S2 Se2 Sn1 Zn3 (Cmm2) by PBEsol => G_H 18.13 GPa, modulus of elasticity (Hill average) 48.43 GPa, Poisson's ratio from the Hill-averaged bulk and shear moduli 0.336, longitudinal sound speed in the polycrystalline material 3.855 km/s
Cd2ZnS3 (P3m1) by PBEsol => G_H 20.52 GPa, modulus of elasticity (Hill average) 55.73 GPa, elastic stiffness c11 95.22 GPa, elastic stiffness c12 48.52 GPa, elastic stiffness c13 46.63 GPa
Mn1 Ni1 Pt6 (P4/mmm) by PBEsol => G_H 102.3 GPa, modulus of elasticity (Hill average) 271.0 GPa, elastic stiffness c11 357.5 GPa, elastic stiffness c12 212.9 GPa, elastic stiffness c13 204.7 GPa, elastic stiffness c33 352.4 GPa
Ga1 Si1 V2 (P6_3/mmc) by PET-OMAD-S (machine-learned potential) => G_H 71.16 GPa, modulus of elasticity (Hill average) 180.3 GPa, elastic stiffness c11 188.8 GPa, elastic stiffness c12 63.47 GPa, elastic stiffness c13 123.1 GPa, elastic stiffness c33 188.9 GPa